Crystal	Space group	Method	Remark	Excess enthalpy over a mechanical mixture of R3m Sn3Ge4Si3 and R3m Sn3Ge4C3 [meV/atom]
Sn6Ge8Si3C3	Pm	RPBE	doubtful: it includes the strain energy of another functional's geometry	40.12
ordered Sn1.2Ge1.6Si0.2C	Pm	RPBE	doubtful: it includes the strain energy of another functional's geometry	48.41